Computed values

According to r2SCAN meta-GGA, a neutral interstitial B atom in Ta4AlSi [P4/mcc] (relative to the pure elements, supercell of 24 atoms) has a defect formation energy of 0.8 eV. At the GGA-PBEsol level, Na2LiRhH6 [Fm-3m] shows a bulk modulus of 43 GPa. According to HSE06 hybrid DFT, the (110) face of NiAlGe [F-43m] (t_film = 3.9 Å) (remark: doubtful) has a WF of 4.7 eV. According to GGA-PBEsol, a neutral C vacancy (next to 6 Hf) in Hf3ZrC2N2 [R3m] (calculated in a cell of 32 atoms) has a mean density of states in a window of roughly ±0.4 eV centred on E_F of 0.247 states/eV per atom. At the HSE06 hybrid DFT level, the (110) face of NaAlF4 (sodium aluminum tetrafluoride) [Cmcm] (t_film = 10.6 Å) shows an ionisation energy of 9.7 eV. According to SOGGA, a sheet of UO2F2 [R-3m] (3 layers) has a CBM depth below vacuum of 6.3 eV. According to SevenNet-0 (machine-learned potential), CoRu5Ni2Cu6 [Amm2] has a volume of 13 Å^3/atom. According to PET-OMAD-S (machine-learned potential), Ta3NbGa2 [Amm2] has a formation energy of -0.1 eV/atom. At the r²SCAN+SOC level, the (100) face of MgIrZn2 [I4/mmm] (t_film = 5.7 Å) (remark: doubtful: it includes the strain energy of another functional's geometry) shows a surface energy per unit area of 1.6 J m⁻². At the MS-B86bl level, the (110) face of NbVRu2 [P4/mmm] (t_film = 8.2 Å) shows a mean density of states in a window of roughly ±0.2 eV centred on E_F of 1.005 states/eV per atom. According to AM05, substitutional Cd on the Zr site in Co2ZrSi2 [I4/mmm] (substitution level 1/5) (remark: doubtful: it includes the strain energy of another functional's geometry) has a substitution energy of 3.7 eV. According to GGA-PBEsol, a neutral Ge vacancy (site 2 of 4) in CoNi7Ge4 [Pm] (relative to the pure elements, supercell of 24 atoms) has a defect formation energy of 2.2 eV.